Computed values

θ-aluminium oxide, complex of a silicon-for-aluminum substitution and a silicon-for-aluminum substitution (Si$_{Al}$–Si$_{Al}$), lowest formation energy configuration for each q / r²SCAN (remark: the pair may not be bound; not checked against measurements) / V$_{rel}$ (q = +2, E$_{F}$ = VBM): -3.2 Å³ / relaxation volume in charge state +2 with the Fermi level at the conduction band minimum: 11.1 Å³ / strain derivative of the defect formation energy, dE_f/dε, for biaxial tension in the (001) plane, q = +2, E$_{F}$ at the VBM: 32 meV/% / first derivative of the defect formation energy with respect to tensile strain, [100] uniaxial stress, q = +2, Fermi level pinned at the top of the valence band: -7 meV/%
4H-silicon carbide (P6$_{3}$mc), complex of interstitial hydrogen and a silicon-site vacancy (H$_{i}$–V$_{Si}$), lowest formation energy configuration for each q / DD-r²SCAN (remark: the spin is unsure; not checked against measurements) / V$_{rel}$ (q = -1, E$_{F}$ = VBM): 3.0 Å³ / relaxation volume in charge state -1 with the Fermi level at the conduction band minimum: 2.6 Å³ / strain derivative of the defect formation energy, dE_f/dε, for biaxial tension in the (001) plane, q = -1, E$_{F}$ at the VBM: -16 meV/% / first derivative of the defect formation energy with respect to tensile strain, [100] uniaxial stress, q = -1, Fermi level pinned at the top of the valence band: -6 meV/%